r2SCAN, quasi-harmonic to first order run on calcite-type scandium borate [R-3c] finished: thermal expansion along c at 300 K by r2SCAN = 10.9 10⁻⁶/K; vs lab value: linear thermal expansion coefficient 9.72 10⁻⁶/K (calcite type, along c, 298 K)
r2SCAN, quasi-harmonic to first order run on La2O2(O2) [C2/m] finished: thermal expansion along c at 300 K by r2SCAN = 16.0 10⁻⁶/K